First-principles data

Q: What does r2SCAN+rVV10 give for C6H10F6N2Si (P2/c)?
A: The average electron effective mass is 3.00 m₀.

Task: estimate the r2SCAN+rVV10 result for DyZrSb (I4/mmm) (remark: metallic, and in good metals electrons carry most of the heat).
Answer: B/G ratio 1.79, longitudinal acoustic velocity 4.19 km/s, transverse acoustic velocity 2.37 km/s, Debye sound velocity v_D 2.64 km/s, θ_Debye 269 K and minimum lattice thermal conductivity 0.58 W/mK